Calculated properties

- Sr4SbAs [Cmcm]: PBEsol0 volume 34 Å³ per atom
- ZrCoGe2Si2 [R3m]: DFT (PBEsol) energy of formation -0.4 eV per atom
- K4GaBr5 [I4]: HSE06 hybrid DFT computed smallest direct gap 4.340 eV
- ordered Ge0.7Si0.3 [R3m], (11-20)-plane biaxial strain: +2.4%: r2SCAN meta-GGA energy relative to the unstrained cell 14.15 meV/atom, mean in-plane stress, positive in tension 4.150 GPa